Calculated properties

| crystal | symmetry | system | functional | result |
|---|---|---|---|---|
| TiPdAl intermetallic | #194 | (101̄0)-oriented surface, 11.5 Å thick film | r2SCAN meta-GGA | surface energy 2.1 J/m² |
| Y₅PdAl₄ intermetallic | #123 | - | r²SCAN+SOC | density of states within about 0.2 eV of the Fermi level 0.327 states/eV per atom |